Simulation summary

- SnGeTe2 (Pm): r2SCAN+rVV10 calculated energy band gap 0.14 eV
- orthorhombic BiMg2O2(PO4) (Cmcm, no. 63), (130) surface: r2SCAN+rVV10 ionization potential 5.45 eV
- SrCu2Sb2 (P4/nmm): r²SCAN elongation of the equilibrium morphology 1.08, flatness of the minimum-surface-energy crystal shape 1, weighted surface energy γ̄ (Wulff shape) 0.59 J/m², energy of formation for a particle 5 nanometres in size -0.397 eV/atom, sphericity Ψ of the equilibrium particle shape 0.94, area fraction of {001} facets in the Wulff shape 0.9 %
- cubic ReGa26As27 (F-43m, no. 216): HSE calculated energy band gap 0.92 eV
- orthorhombic Ca3Ga3Al2 (Cmcm, no. 63): r²SCAN incompressibility 52 GPa
- orthorhombic Cd3TeS2 (Fdd2, no. 43): G0W0 with the Wannier-Mott model (from r2SCAN) (remark: with the binding by the Wannier-Mott model) calculated optical bandgap at the G0W0/BSE level 1.88 eV, lowest G₀W₀-BSE excitation energy at Q = 0 1.88 eV
- orthorhombic BaRh2Ge4S6 (Pbca, no. 61): the study of doping limits (r2SCAN, against HSE06's band edges) E_pin(p-type) − E_VBM -0.14 eV
- β-hafnium molybdate (C2/c, no. 15): HSE calculated direct gap Eg^dir 4.46 eV, calculated band gap with SOC 4.38 eV
- rhombohedral digadolinium carbide (Gd2C) (R-3m, no. 166): optB86b-vdW interlayer sliding barrier 5.15 meV/Å^2, interlayer sliding barrier (at the harder gap if there are two) 5.15 meV/Å^2
- rocksalt niobium(IV) carbide(100) slab (Fm-3m, no. 225): r²SCAN r2SCAN-calculated fluorine adsorption energy ΔE_F -1.294 eV
- monoclinic Y3SnTe2(10-1) slab (C2/c, no. 15): r²SCAN work function Φ 3.35 eV
- triclinic CsBa3Ga5Se10Cl2 (P1, no. 1): r2SCAN+rVV10 calculated energy band gap 2.87 eV
- cubic Zr6Ir7Ga16 (Fm-3m, no. 225): r²SCAN volumetric mass density 10.64 g/cm³, ΔE vs. competing phases 54 meV per atom, atomisation energy per atom 5.14 eV/atom, D(EF) 0.49 per eV per atom
- monoclinic ferrous dititanate (FeTi2O5) (C2/c, no. 15), (10-1) surface, on: cation: r2SCAN+U (remark: with the NH3 split) Ead of NH3 on a metal(loid) cation -1.73 eV
- hexagonal Cu2HfSn (P6_3/mmc, no. 194): r²SCAN volumetric mass density 10.67 g/cm³, ΔE vs. competing phases -4 meV per atom, atomisation energy per atom 4.58 eV/atom, D(EF) 0.20 per eV per atom
- tetragonal LiTiVO4 (P4_322, no. 95): r2SCAN+U volume 10.4 A^3/atom
- monoclinic Hg3TeS2 (C2, no. 5), V(Hg)^{×}: r2SCAN+rVV10 (remark: unsure) M_tot(with vacancy) − M_tot(pristine) 0.00 Bohr magnetons
- rhombohedral hafnium(IV) selenide (HfSe2) (R-3m, no. 166): HSE calculated energy band gap 1.15 eV; vs expt.: HfSe2 (P-3m1): band gap = 1.13 eV (n-type)
- monoclinic RbCuTe2 (P2_1/c, no. 14): r2SCAN+rVV10 incompressibility 26 GPa
- tetragonal Mn2CoGe5 (P-4n2, no. 118): r²SCAN incompressibility 91 GPa
- orthorhombic AgMg2InS4 (Pmn2_1, no. 31): HSE calculated direct gap Eg^dir 2.87 eV
- GaAl3N4 (Pm): DD-RSH-CAM with spin-orbit coupling calculated smallest vertical gap relative to the band gap Eg, both from DD-RSH-CAM 0.00 eV
- orthorhombic Mg4Mo3O12 (Pnma, no. 62): r2SCAN+U max. atomic moment 0.46 Bohr magnetons, μ_0M_s 0.00 T, min(E_non-FM) − EFM -2 meV per magnetic atom
- TbNi2Ge2 (I4/mmm), (001) surface, no spin: r²SCAN surface energy σ 1.51 J/m²